Q: What does r2SCAN give for Au_{i} in α-quartz SiO2 (space group P3221) (charge +1, atom: O with 2 Si at 1.68 to 1.69 Å and 1 Au at 2.07 Å, 2.1 Å from the defect)?
A: The Bader charge of O (ground state) is -1.50 e and the change in the Bader charge of O (from the perfect crystal) is 0.12 e.